monoclinic InGaSTe$_{2}$ in #9, (001) plane strained biaxially by -1% by evGW@r2SCAN => calculated E$_{gap}$ 2.54 eV
tetragonal ZrZnSn$_{2}$ in #123, under 1.5 GPa by DFT-r2SCAN => density of states within about 0.2 eV of the Fermi energy 0.490 states/eV per atom, average Fermi velocity 7.257 10⁵ m/s
InBiO4 in Cmmm, +1.5% biaxial strain in the (001) plane, other dimensions held by DFT-PBEsol => energy difference ΔE with respect to the unstrained lattice 5.404 meV per atom, average in-plane normal stress (+ tensile, − compressive) 4.129 GPa
rhombohedral GeBi$_{2}$Se$_{4}$ in #166, under 1.5 GPa by DFT (LDA) (remark: without LO-TO splitting) => ω$_{max}$(Γ) 190 cm^-1
tetragonal MgAg$_{2}$GeS$_{4}$ in #121 by DFT-r2SCAN => static dielectric constant 8.2
KNaHOCl in Pm by DFT-PBEsol => calculated E$_{gap}$ 3.85 eV
cubic MgYRhCu in #216 by PET-OMat-S (machine-learned potential) => formation energy from the elements -0.42 eV/atom
cubic Cu$_{3}$SbS$_{4}$ in #215, -1.2% [111] uniaxial strain by DFT-r2SCAN => a 5.365 Å, density ρ 4.740 g/cm³, average nearest-neighbor distance ⟨d$_{NN}$⟩ 2.302 Å, shortest Cu–neighbor distance in the first coordination shell 2.281 Å, longest Cu bond length in the first coordination shell 2.286 Å, mean strain normal to the load axis 0.363 % [lab value: unstrained Cu3SbS4 (famatinite, I-42m): density = 4.635 g/cm³ (300 K)]
trigonal ScCu$_{2}$GaO$_{4}$ in #164, (0001) plane strained biaxially by +2.25% by DFT-HSE06 => calculated E$_{g}$^dir 3.370 eV
orthorhombic Hf$_{3}$MoIr$_{2}$ in #65 by DFT-r2SCAN => lowest ω$_{opt}$(Γ) (< 0 if imaginary) 91.60 cm^-1
monoclinic Y$_{4}$S$_{4}$TeSe in #12 by PET-MAD-S 1.6 (machine-learned potential) => formation energy from the elements -2.28 eV/atom
orthorhombic CuSiSO$_{2}$ in #26, under 4 GPa by rMS-RPBEl (remark: doubtful: the k-mesh, or the interpolation on it, may be too coarse) => magnetic moment per atom 0.08 μB per atom